monoclinic SnGeSe$_2$ [P2$_1$/m]
functional: rev-vdW-DF2
mean interlayer spacing ⟨d⟩: 11.40 Å